YAlO3 (space group I4/mcm); DFT-PBE (remark: without LO-TO splitting); top optical phonon 766 cm⁻¹
SnSiGe2 (space group P-4m2); PET-MAD-S 1.6 (machine-learned potential) (remark: without LO-TO splitting); top optical phonon 376 cm⁻¹
antifluorite Rb2Te; DFT-PBEsol (remark: without LO-TO splitting); top optical phonon 83 cm⁻¹
cadmoselite (CdSe), [0001] axis strained uniaxially by -2%; DFT-PBE (remark: without LO-TO splitting); top optical phonon 178 cm⁻¹